1. hydroxylated (0001) surface of α-Al<sub>2</sub>O<sub>3</sub> with a bridging OH density of 15.3 nm⁻², reaction O-H* + Ga2Cl6 → O-Ga2Cl5* + HCl (first ligand exchange), 1.37 nm² simulation cell: r²SCAN+rVV10 H-Cl distance at the transition state (a bond that the reaction forms) 1.43 Å, Ga-O distance at the transition state (a bond that the reaction forms) 1.87 Å, O-H distance at the transition state (a bond that the reaction breaks) 1.42 Å, Ga-Cl distance at the transition state (a bond that the reaction breaks) 3.05 Å, lower bound on the transition state's imaginary frequency 260 cm-1
2. α-cristobalite SiO<sub>2</sub>(101) surface with a single-silanol density of 4.9 nm⁻², reaction O-GaCl2* + H → O-GaCl* + HCl (ligand's removal by a hydrogen atom; following O-H* + GaCl3 → O-GaCl2* + HCl; the grafted Ga is bonded to one O and one OH of the surface), 1.63 nm² simulation cell: r²SCAN+rVV10 H-Cl distance at the transition state (a bond that the reaction forms) 1.57 Å, Ga-Cl distance at the transition state (a bond that the reaction breaks) 2.36 Å, lower bound on the transition state's imaginary frequency 463 cm-1